DFT results

crystal & space group & case & method & remark & result & experiment \\
\hline
Rh$_{3}$Bi$_{2}$S$_{2}$ (rhodium bismuth sulfide) & I2$_{1}$3 & substitutional Br on the S site, 1 of 8 replaced & PBEsol & - & density of states within about 0.4 eV of the Fermi level 0.509 states/eV per atom & - \\
intermetallic ZrAuAl$_{2}$ & P4/mmm & substitutional Zn on the Al site, 1 of 16 replaced & PBEsol & - & density of states within about 0.4 eV of the Fermi level 0.405 states/eV per atom & - \\
intermetallic LaZnIn & P6$_{3}$mc & - & PBEsol & - & density of states within about 0.4 eV of the Fermi level 0.396 states/eV per atom & - \\
intermetallic Ca$_{5}$Pd$_{2}$ & P$\bar{1}$ & substitutional Zr on the Ca site (4-fold site), 1 of 20 replaced & PBEsol & - & density of states within about 0.4 eV of the Fermi level 0.704 states/eV per atom & - \\
Ge2 Hf3 Pd4 Si2 & C2/m & neutral Si on the Pd site, 33-atom host supercell & HSE06 & - & density of states within about 0.4 eV of the Fermi level 0.285 states/eV per atom & - \\
C3 Cu2 S3 & P$\bar{1}$ & substitutional Ag on the Cu site (site 3 of 3), 1 of 8 replaced & HSE06 & doubtful: the average over energy may be far from the value at the Fermi level itself, and can even change the other way & density of states within about 0.4 eV of the Fermi level 0.109 states/eV per atom & - \\
Sb1 Sn1 Te3 & P2$_{1}$/m & substitutional P on the Sb site, 1 of 8 replaced & HISS & - & density of states within about 0.4 eV of the Fermi level 0.333 states/eV per atom & - \\
anti-rutile dititanium nitride & - & - & HSE06 & - & density of states within about 0.4 eV of the Fermi level 0.352 states/eV per atom & - \\
Cr3Si-type Nb$_{3}$Si & - & substitutional Pt on the Nb site, 1 of 24 replaced & rev-vdW-DF2 & - & density of states within about 0.4 eV of the Fermi level 0.887 states/eV per atom & - \\
intermetallic V$_{2}$Mo$_{2}$Al$_{3}$ & R$\bar{3}$m & neutral Mo on the Al site (14-fold site), 28-atom host supercell & r2SCAN & - & density of states within about 0.4 eV of the Fermi level 0.632 states/eV per atom & - \\
L12 Fe$_{3}$Ga & Pm$\bar{3}$m & - & AM05 & - & density of states within about 0.4 eV of the Fermi level 0.704 states/eV per atom; spin polarisation near the Fermi level -21.03 %; largest spin moment on one atom 2.313 μB & Fe3Ga (Fm-3m): ordered moment = 1.5 μB (for Fe, 298 K, site A) \\
intermetallic ZrFeGa & P$\bar{6}$2m & - & r2SCAN & - & density of states within about 0.4 eV of the Fermi level 0.861 states/eV per atom & - \\
intermetallic Sc$_{4}$CoNi$_{3}$ & P4/mmm & - & MS-B86bl & - & density of states within about 0.4 eV of the Fermi level 0.611 states/eV per atom; spin polarisation near the Fermi level -0.03 %; largest spin moment on one atom 0.945 μB & - \\
intermetallic Mg$_{12}$AuIn$_{3}$ & P4/mmm & - & optB88-vdW & - & density of states within about 0.4 eV of the Fermi level 0.425 states/eV per atom & - \\
alpha-molybdenum diboride & - & substitutional Se on the B site, 1 of 16 replaced & r2SCAN+SOC & - & density of states within about 0.4 eV of the Fermi level 0.503 states/eV per atom & - \\
Sc$_{2}$Ti$_{2}$BiSb (scandium titanium bismuth antimonide) & I4mm & - & r2SCAN & - & density of states within about 0.4 eV of the Fermi level 1.054 states/eV per atom & - \\